Calculated properties

Q: What does r2SCAN+rVV10 give for a rearranged form of amorphous SiO2 with free OH, after adsorbing 1.4 HCl per nm² (1.45 nm² cell) (remark: a rebuilt layer, which a real surface needn't reach; one patch of a glass that a learned potential made)?
A: The mean Bader charge before the modification (surface Si bonded to 1 Cl of the added atoms) is 3.34 e, the mean Bader charge after the modification (surface Si bonded to 1 Cl of the added atoms) is 3.29 e, the mean length of the intact back bonds to O before the modification (surface Si bonded to 1 Cl of the added atoms) is 1.628 Å and the mean length of the intact back bonds to O after the modification (surface Si bonded to 1 Cl of the added atoms) is 1.625 Å.